Simulation summary

- Pd3RuSc4 (110) surface (P4/mmm), 9.1 Å thick film: HISS (remark: doubtful: it includes the strain energy of another functional's geometry) surface formation energy 1.58 J m⁻²
- Y8Te (P-62m), Bi substitutional on Y (12-fold site), 1 of 24 replaced: r2SCAN+rVV10 near-Fermi-level density of states (DOS, window half-width ≈ 0.4 eV) 1.078 states/eV per atom
- InPt7 (Fm-3m), Hg substitutional on In, 1 of 4 replaced: vdW-DF-cx (remark: doubtful: it includes the strain energy of another functional's geometry) substitution energy E_sub 1.39 eV
- Mo5Hf5Ge6 (P321): PBEsol near-Fermi-level density of states (DOS, window half-width ≈ 0.4 eV) 0.673 states/eV per atom
- Zn4Mg2SeTe5 (P3m1): HSE06 calculated width of the largest electronic gap close to EF 1.798 eV, calculated energy gap between occupied and unoccupied states 1.798 eV
- Al2Y6O (111) surface (Fm-3m), 16.4 Å thick film: HSE06 near-Fermi-level density of states (DOS, window half-width ≈ 0.2 eV) 0.855 states/eV per atom
- CoSi4 (P3_121), neutral vacant Si site (site 2 of 3), supercell of 30 atoms, under silicon-rich conditions: PET-OMAD-S (machine-learned potential) formation energy E_f 2.14 eV
- Mg2Pd3Sn2 (R3m), neutral Sn vacancy (11-fold site), 28-atom cell: LDA near-Fermi-level density of states (DOS, window half-width ≈ 0.4 eV) 0.339 states/eV per atom